Simulation summary

Within DFT-PBEsol, Sc2YAlO6 (P-6m2) is found to have a conduction-band effective mass of 0.62 m_e.
GeZr3O8 (Pmm2) was studied in DFT-PBE, where its conduction-band effective mass equals 0.50 m_e.